Calculated properties

Compound & System & Functional & Remark & Result \\
\hline
the aqueous oxidation of the Si-H bond of SiH2(SiH3)-H (a cluster model of silicon) by H2O2 with HF & 3 further explicit waters, etchant at 1 mol/L, its parts already together, multistep oxidation & DLPNO-CCSD(T)/CBS//B3LYP-D4 plus ωB97M-V/SMD solvation & this method missed its lab check & activation free energy at 25 °C (largest rise from the reactants or any earlier minimum) 148.1 kJ/mol; lg(k/s⁻¹) per bond from Eyring theory at 25 °C and c(preassociated etchant) = 1 mol/L -13.2 \\
reaction of SiH2F-SiH3 with H2O2/HF in water (Si-Si bond oxidation, silicon cluster model) & microsolvated by 3 additional waters, 1 M etchant with its components preassociated, oxidation in a single step & LC-ωPBE-D3(BJ)/SMD//B3LYP-D4 & this method missed its lab check & activation free energy at 25 °C (largest rise from the reactants or any earlier minimum) 92.4 kJ/mol; lg(k/s⁻¹) per bond from Eyring theory at 25 °C and c(preassociated etchant) = 1 mol/L -3.4 \\
Si–O bond cleavage in Si(OH)3-OSi(OH)3 (a cluster model of SiO2) by HF in aqueous solution & no additional explicit waters, 1 M etchant, associative pathway & ωB97M-V/C-PCM//B3LYP-D4 & this method missed its lab check & activation free energy at 25 °C (largest rise from the reactants or any earlier minimum) 100.0 kJ/mol; log10 of the pseudo-first-order Eyring rate constant per bond in s⁻¹ at 25 °C and 1 mol/L etchant -4.7 \\
the aqueous cleavage of the Ge-O bond of Ge(OH)F2-OSiH3 (a cluster model of SiGe's oxide) by HF with H3O⁺ & 3 further explicit waters, etchant at 1 mol/L, its parts already together, an alternative to the lowest path found, associative path & LC-ωPBE-D3(BJ)/SMD//B3LYP-D4 & this method missed its lab check; rough, as a constrained structure stands in for a saddle & activation free energy at 25 °C (largest rise from the reactants or any earlier minimum) 48.8 kJ/mol \\
the aqueous cleavage of the Si-H bond of Si(OSiH3)2(SiH3)-H (a cluster model of silicon's native oxide) by OH⁻ with N(CH3)4⁺ & 3 further explicit waters, etchant at 1 mol/L, its parts already together, an alternative to the lowest path found, associative path & ωB97M-V/C-PCM//B3LYP-D4 & this method missed its lab check & activation free energy at 25 °C (largest rise from the reactants or any earlier minimum) 28.0 kJ/mol \\
oxidation of the Si–Ge bond in SiH(GeH3)2-GeH3 (a cluster model of SiGe) by aqueous H2O2 in the presence of HF & microsolvated with 3 more H2O, 1 mol/L etchant, pre-formed etchant complex, alternative route, oxidation in a single step & r2SCAN-D4/SMD//B3LYP-D4 & this method missed its lab check; ωB97M-V's barriers for Ge and SiGe are far above those from measured etch rates & activation free energy at 25 °C (largest rise from the reactants or any earlier minimum) 87.3 kJ/mol \\
Ta-N bond rupture in aqueous solution for the cluster TaO(OH)2-NHTaO(OH)2 (model of the oxidized Ta nitride surface) attacked by HO2⁻ with its O-O bond left intact & with 3 extra explicit water molecules and 1 M etchant, route where the new group first attaches to the metal & LC-ωPBE-D3(BJ)/SMD//B3LYP-D4 & this method missed its lab check; the metal has fewer neighbors than in many solids, so may react far more easily than its film; the metal may hold too few waters; ωB97M-V's barriers on metals are below measured ones; forms with a further bridge, which can be much lower, were left out & activation free energy at 25 °C (largest rise from the reactants or any earlier minimum) 69.2 kJ/mol; log10 of the pseudo-first-order Eyring rate constant per bond in s⁻¹ at 25 °C and 1 mol/L etchant 0.7 \\
Si-N bond-breaking reaction in wet etching of silicon nitride (modeled as a Si(NH2)F2-NHSiH3 cluster) by aqueous OH⁻ with N(CH3)4⁺ & 3 more waters included explicitly, 1 mol dm⁻³ etchant with its components already associated, proceeds associatively, not by the lowest path found & ωB97M-V/C-PCM//B3LYP-D4 & this method missed its lab check; ωB97M-V's Si-N barriers are far below those from measured etch rates & activation free energy at 25 °C (largest rise from the reactants or any earlier minimum) 70.1 kJ/mol \\
Ti–O bond cleavage in Ti(OH)3-OTi(OH)3 (a cluster model of TiO2) by H3PO4 in aqueous solution & no further explicit waters, etchant at 1 mol/L, an alternative to the lowest path found, a path on which the metal first binds the new group & LC-ωPBE-D3(BJ)/SMD//B3LYP-D4 & this method missed its lab check; the metal has fewer neighbors than in many solids, so may react far more easily than its film; the metal may hold too few waters; ωB97M-V's barriers on metals are below measured ones; forms with a further bridge, which can be much lower, were left out & activation free energy at 25 °C (largest rise from the reactants or any earlier minimum) 54.1 kJ/mol \\
the aqueous cleavage of the Si-O bond of Si(OH)2F-OSiH3 (a cluster model of SiO2) by H3PO4 & 2 further explicit waters, etchant at 1 mol/L, associative path & r2SCAN-D4/SMD//B3LYP-D4 & this method missed its lab check & activation free energy at 25 °C (largest rise from the reactants or any earlier minimum) 47.9 kJ/mol; log10 of the pseudo-first-order Eyring rate constant per bond in s⁻¹ at 25 °C and 1 mol/L etchant 4.4 \\
aqueous Zr(OH)3-OZr(OH)3 + OH⁻ reaction (Zr–O cleavage, ZrO2 cluster model) & no further explicit waters, etchant at 1 mol/L, hydrolysis & ωB97M-V/C-PCM//B3LYP-D4 & this method missed its lab check; the metal has fewer neighbors than in many solids, so may react far more easily than its film; the metal may hold too few waters; with so few waters the barrier may be far off; ωB97M-V's barriers on metals are below measured ones; forms with a further bridge, which can be much lower, were left out & activation free energy at 25 °C (largest rise from the reactants or any earlier minimum) 107.3 kJ/mol; log10 of the pseudo-first-order Eyring rate constant per bond in s⁻¹ at 25 °C and 1 mol/L etchant -6.0 \\
aqueous cleavage of the Ge-N bond of Ge(OH)3-NHGeH3 (a cluster model of germanium oxynitride) by water & 3 additional explicit water molecules, pure water, associative pathway, not the lowest one found & r2SCAN-D4/SMD//B3LYP-D4 & this method missed its lab check & activation free energy at 25 °C (largest rise from the reactants or any earlier minimum) 41.6 kJ/mol \\
scission of the Hf–O linkage in Hf(OH)3–OZr(OH)3 (cluster representing doped or mixed HfO2) by HF in the presence of H3O⁺ in water & 3 further explicit waters, etchant at 1 mol/L, its parts already together, a second alternative to the lowest path found, a path on which the metal first binds the new group & LC-ωPBE-D3(BJ)/SMD//B3LYP-D4 & this method missed its lab check; the metal has fewer neighbors than in many solids, so may react far more easily than its film; the metal may hold too few waters; ωB97M-V's barriers on metals are below measured ones; forms with a further bridge, which can be much lower, were left out & activation free energy at 25 °C (largest rise from the reactants or any earlier minimum) 59.7 kJ/mol \\
Si–N bond cleavage by F⁻ in the silicon nitride cluster model SiF3-N(SiH3)2 in aqueous solution & associative path, 1 extra explicit water, 1 M etchant & PBE0-D3(BJ)/SMD//B3LYP-D4 & this method missed its lab check; with so few waters the barrier may be far off; ωB97M-V's Si-N barriers are far below those from measured etch rates & activation free energy at 25 °C (largest rise from the reactants or any earlier minimum) 69.7 kJ/mol; log10 of the pseudo-first-order Eyring rate constant per bond in s⁻¹ at 25 °C and 1 mol/L etchant 0.6 \\
the aqueous cleavage of the Si-N bond of SiF3-N(SiH3)2 (a cluster model of silicon nitride) by HF & no further explicit waters, etchant at 1 mol/L, associative path & LC-ωPBE-D3(BJ)/SMD//B3LYP-D4 & this method missed its lab check; ωB97M-V's Si-N barriers are far below those from measured etch rates & activation free energy at 25 °C (largest rise from the reactants or any earlier minimum) 94.1 kJ/mol; log10 of the pseudo-first-order Eyring rate constant per bond in s⁻¹ at 25 °C and 1 mol/L etchant -3.7 \\
aqueous cleavage of the Si-H bond of SiH-H on an edge of a ten-atom cage cut from silicon and capped with H, as on a (100) face (a cluster model of silicon) by HF with H3O⁺ & adduct-free direct pathway, 1 M etchant as a preformed complex, 3 added explicit waters & r2SCAN-D4/SMD//B3LYP-D4 & this method missed its lab check & activation free energy at 25 °C (largest rise from the reactants or any earlier minimum) 91.7 kJ/mol; lg(k/s⁻¹) per bond from Eyring theory at 25 °C and c(preassociated etchant) = 1 mol/L -3.3 \\